1. the reaction Ru(cyclo[CH2CHCHCHCHCH])(CO)3* → Ru(CO)3* + cyclo[CH2CHCHCHCHCH]* on Al/Ru-terminated RuAl(110): harmonic transition-state theory on RPBE//rev-vdW-DF2 (remark: an earlier saddle may be higher) log10 of the reverse rate constant in s⁻¹ at 300 °C, per site at unit coverages 5.7
2. bond cleavage in SiH$_4$* to yield SiH$_3$* and H* on Mo(321) with an acetylacetonate adlayer of 1.8 ligands nm⁻², 1.67 nm² cell, acac: acetylacetonate: harmonic transition-state theory on r2SCAN+rVV10//rev-vdW-DF2 (remark: the same calculation in rev-vdW-DF2 missed its lab check on clean surfaces' barriers; the layer has a lower arrangement that the search missed) log10 of the reverse rate constant in s⁻¹ at 300 °C, per site at unit coverages -5.5, common logarithm of the reaction probability per surface collision from the gas phase at 300 °C, layer blocking not included 0.0
3. the reaction Ti(HN(CH3)2)CpN* → TiCpN* + HN(CH3)2* on N/Ti-terminated TiN(100): harmonic transition-state theory on rev-vdW-DF2 (remark: this method missed its lab check on barriers; a lower minimum than the products' lies just after the saddle) log10 of the reverse rate constant in s⁻¹ at 300 °C, per site at unit coverages 3.9
4. reaction Rh(cyclo[CH2CHCHCHCHCH])(MeCp)* → Rh(MeCp)* + cyclo[CH2CHCHCHCHCH]* on Rh(100): harmonic transition-state theory on optB88-vdW//rev-vdW-DF2 (remark: the same calculation in rev-vdW-DF2 missed its lab check on barriers; a ligand is bound by another atom than usual; an adsorbate's ring lies on the surface, and has nearly left its metal; the barrier may be too low, as DFT didn't follow the whole path) log10 of the reverse rate constant in s⁻¹ at 300 °C, per site at unit coverages 5.5
5. SiH$_2$Cl$_2$* → SiHCl$_2$* + H* on Si-terminated C54-TiSi$_2$(111) with preadsorbed CH$_3$CH(CH$_3$)O at 4.4 nm⁻², lateral cell area: 1.36 nm²: harmonic transition-state theory on RPBE//rev-vdW-DF2 (remark: the surface itself rearranges; the layer rearranges into a higher form than its reference, and a lower one may exist; an adsorbed state may be short-lived; the layer has a lower arrangement that the search missed; counts from the reactant's rearranged layer; the top may be too high, as its layer is in a higher form than the reactant's; the search may have missed a lower arrangement of the layer; getting through the layer probably has a higher barrier) log10 of the reverse rate constant in s⁻¹ at 300 °C, per site at unit coverages 7.9
6. H$_2$O(ad) → OH(ad) + H(ad) on Cp/Ir(111) (Cp precoverage 1.9 × 10¹⁴ cm⁻²), lateral cell area: 1.61 nm²: harmonic transition-state theory on RPBE//rev-vdW-DF2 (remark: the layer has a lower arrangement that the search missed; counts from the reactant's rearranged layer; the top may be too high, as its layer is in a higher form than the reactant's) log10 of the reverse rate constant in s⁻¹ at 300 °C, per site at unit coverages 8.5, common logarithm of the reaction probability per surface collision from the gas phase at 300 °C, layer blocking not included -9.1
7. reaction Ir(C2H4)2(Cp)* → Ir(cyclo[CCHCHCHCH])(C2H4)2* + H* on Si-terminated IrSi(011) (axes b < a < c): harmonic transition-state theory on rev-vdW-DF2 (remark: this method missed its lab check on barriers; an adsorbate's ring lies on the surface, and has nearly left its metal; the barrier may be far too high, as the path may not begin at the reactant's lowest pose) log10 of the reverse rate constant in s⁻¹ at 300 °C, per site at unit coverages -4.6
8. the reaction NiCl2* + H* → NiCl* + HCl* on Si-terminated NiSi2(111) precovered with 7.8 H per nm², 1.15 nm² cell: harmonic transition-state theory on RPBE//rev-vdW-DF2 (remark: an adsorbed state may be short-lived; the layer rearranges into a higher form than its reference, and a lower one may exist) log10 of the reverse rate constant in s⁻¹ at 300 °C, per site at unit coverages 3.7
9. HCHO* dissociating to HCO* + H* on Al/Cu-terminated θ-CuAl$_2$(101): harmonic transition-state theory on r2SCAN+rVV10//rev-vdW-DF2 (remark: the same calculation in rev-vdW-DF2 missed its lab check on barriers; the surface itself rearranges) log10 of the reverse rate constant in s⁻¹ at 300 °C, per site at unit coverages 6.4
10. the reaction Si3H8* → SiH3SiH2* + SiH3* on Si-terminated Mo3Si(110) precovered with 3.0 CO per nm², 1.35 nm² cell: harmonic transition-state theory on r2SCAN+rVV10//rev-vdW-DF2 (remark: the same calculation in rev-vdW-DF2 missed its lab check on clean surfaces' barriers; an adsorbate has partly split) log10 of the reverse rate constant in s⁻¹ at 300 °C, per site at unit coverages -1.5
11. reaction Cu(P(CH3)3)(acac)* → Cu(CH3C(O)CHC(CH2)O)(P(CH3)3)* + H* on Al/Cu-terminated η2-CuAl(001) (axes b < c < a), acac: acetylacetonate: harmonic transition-state theory on rev-vdW-DF2 (remark: this method missed its lab check on barriers; a bond is so stretched that an adsorbate may be little more than its pieces) log10 of the reverse rate constant in s⁻¹ at 300 °C, per site at unit coverages 1.7
12. surface reaction Ni(CO)$_4$(ads) + O(ads) → Ni(CO)$_3$(ads) + CO$_2$(ads) on Ni(111): harmonic transition-state theory on optB88-vdW//rev-vdW-DF2 (remark: the same calculation in rev-vdW-DF2 missed its lab check on barriers; the barrier may be far too high, as the path may not begin at the reactant's lowest pose; the path's real top is probably higher; only an estimate, as no saddle converged) log10 of the reverse rate constant in s⁻¹ at 300 °C, per site at unit coverages 3.3
13. reaction of Al(CH$_3$CH(CH$_2$)CH$_3$)3* with ZrI$_4$* to Al(CH$_3$CH(CH$_2$)CH$_3$)3I* + ZrI$_3$* on the Al-terminated (110) face of D023 ZrAl$_3$: harmonic transition-state theory on RPBE//rev-vdW-DF2 (remark: an adsorbate has partly split; only an estimate, as no saddle converged; a reactant or product has no intact minimum) log10 of the reverse rate constant in s⁻¹ at 300 °C, per site at unit coverages 3.3
14. the reaction Si3H8* → SiH3SiHSiH3* + H* on Ni-terminated δ-Ni2Si(100) (axes b < a < c) precovered with 2.9 PF3 per nm², 1.05 nm² cell: harmonic transition-state theory on optB88-vdW//rev-vdW-DF2 (remark: the same calculation in rev-vdW-DF2 missed its lab check on clean surfaces' barriers; the layer rearranges into a higher form than its reference, and a lower one may exist; an adsorbate has partly split) log10 of the reverse rate constant in s⁻¹ at 300 °C, per site at unit coverages 11.0
15. reaction SiH$_3$Cl* → SiH$_2$Cl* + H* on Ru/Si-terminated CsCl-type RuSi(110) precovered with 14.4 Si per nm², lateral cell area: 0.97 nm²: harmonic transition-state theory on rev-vdW-DF2 (remark: this method missed its lab check on clean surfaces' barriers; the surface itself rearranges) log10 of the reverse rate constant in s⁻¹ at 300 °C, per site at unit coverages 2.8
16. reaction Ru(C2H5)Cp(CO)2* → Ru(C2H5)Cp(CO)* + CO* on Ru(10-15): harmonic transition-state theory on RPBE//rev-vdW-DF2 (remark: an adsorbate's ring lies on the surface, and has nearly left its metal) log10 of the reverse rate constant in s⁻¹ at 300 °C, per site at unit coverages -3.2
17. reaction Hf(CH3O)(MeCp)2N* + H* → Hf(MeCp)2N* + CH3OH* on Hf/N-terminated HfN(100): harmonic transition-state theory on r2SCAN+rVV10//rev-vdW-DF2 (remark: the same calculation in rev-vdW-DF2 missed its lab check on barriers; an adsorbate's ring lies on the surface, and has nearly left its metal; a much lower path may exist) log10 of the reverse rate constant in s⁻¹ at 300 °C, per site at unit coverages 0.7
18. decomposition of SiI$_3$N(CH$_3$)$_2$* to N(CH$_3$)$_2$* + SiI$_3$* on the Si-terminated (10$\bar{1}$1) facet of hexagonal-phase MoSi$_2$: harmonic transition-state theory on RPBE//rev-vdW-DF2 (remark: the surface itself rearranges; an adsorbate has partly split) log10 of the reverse rate constant in s⁻¹ at 300 °C, per site at unit coverages -4.7
19. reaction SiH$_2$I$_2$* → SiHI$_2$* + H* on Si-terminated PtSi(011) (axes b < a < c) precovered with 17.7 Pt per nm², lateral cell area: 1.58 nm²: harmonic transition-state theory on r2SCAN+rVV10//rev-vdW-DF2 (remark: the same calculation in rev-vdW-DF2 missed its lab check on clean surfaces' barriers; a pose with a barely broken bond is lower; an adsorbed state may be short-lived; the saddle is mainly another motion than the bond's breaking) log10 of the reverse rate constant in s⁻¹ at 300 °C, per site at unit coverages 1.2
20. SiH$_2$I$_2$* → SiH$_2$I* + I* on Co/Si-terminated CoSi(100) with 5.1 I/nm² preadsorbed, lateral cell area: 1.17 nm²: harmonic transition-state theory on rev-vdW-DF2 (remark: this method missed its lab check on clean surfaces' barriers; the layer rearranges into a higher form than its reference, and a lower one may exist; the search may have missed a lower arrangement of the layer; only an estimate, as no saddle converged) log10 of the reverse rate constant in s⁻¹ at 300 °C, per site at unit coverages 8.4
21. surface reaction Si$_3$H$_8$(a) → SiH$_3$SiH$_2$(a) + SiH$_3$(a) on Si-terminated CoSi$_2$(111) with Co preadsorbed at 5.4 atoms nm⁻², lateral cell area: 1.12 nm²: harmonic transition-state theory on optB88-vdW//rev-vdW-DF2 (remark: the same calculation in rev-vdW-DF2 missed its lab check on clean surfaces' barriers; the program warned about an electronic state; the path may rise further; only an estimate, as no saddle converged) log10 of the reverse rate constant in s⁻¹ at 300 °C, per site at unit coverages -7.1, log10 of the probability of reaction per surface impingement from the gas at 300 °C 0.0
22. reaction Ti(cyclo[CCHCHCHCH])(Cp)* → Ti(Cp)* + cyclo[CCHCHCHCH]* on Si/Ti-terminated Ti5Si3(0001): harmonic transition-state theory on r2SCAN+rVV10//rev-vdW-DF2 (remark: the same calculation in rev-vdW-DF2 missed its lab check on barriers; run without spin, with rev-vdW-DF2's change with spin added; the program warned about an electronic state; the path may rise further; only an estimate, as no saddle converged) log10 of the reverse rate constant in s⁻¹ at 300 °C, per site at unit coverages 7.5
23. the reaction SiH2CH3* → CH3* + SiH2* on Ni/Si-terminated NiSi(010) (axes b < a < c): harmonic transition-state theory on optB88-vdW//rev-vdW-DF2 (remark: the same calculation in rev-vdW-DF2 missed its lab check on barriers) log10 of the reverse rate constant in s⁻¹ at 300 °C, per site at unit coverages 1.2
24. BH$_2$N(C(CH$_3$)(NCH$_3$))(CH$_3$)* → Me-amd* + BH$_2$* on the Co(0001) surface, Me-amd: N,N'-dimethylacetamidinate: harmonic transition-state theory on RPBE//rev-vdW-DF2 log10 of the reverse rate constant in s⁻¹ at 300 °C, per site at unit coverages 10.6, log10 of the probability of reaction per surface impingement from the gas at 300 °C -8.5